## Hf3TiN4 (hafnium titanium nitride) in Imm2
rVV10 results
DOS near EF (about ±0.2 eV): 0.278 states/eV per atom

## TiAlI6 (titanium aluminum iodide) in R3, on the lattice of TiCrI6
rVV10 results
shear modulus (VRH average): 10.53 GPa
Hill Young's modulus EH: 27.00 GPa
elastic constant C11: 43.81 GPa
elastic constant C12: 18.80 GPa
elastic constant C13: 8.10 GPa
elastic constant C33: 32.87 GPa

## Ta2CoNiSi2 in R3m, +1.12% shear strain between [11-20] and [1-100]
PET-OMat-S (machine-learned potential) results
E_strained − E_unstrained: 0.582 meV atom⁻¹
shearing stress: 1.074 GPa

## Lu2BiAlO6 (lutetium bismuth aluminum oxide) in I4/m
DFT (PBE) results
conduction-band effective mass: 0.56 m_e